DFT results

Q: What does r2SCAN+rVV10 give for MnMgS3 (space group Fddd)?
A: The calculated band gap is 0.45 eV.